Computed values

At the DD-r²SCANH level, Al$_{2}$CuAsS$_{2}$ (space group I-4m2) (in the unit cell of CuAl$_{2}$AsSe$_{2}$) shows a calculated minimum vertical band gap of 2.037 eV. According to DFT-PBEsol, Ba2RuZnO6 (space group Fm-3m) (-1% uniaxial strain along [111]) (remark: not the ground state) has a magnetic moment per atom of 0.20 μ_B/atom.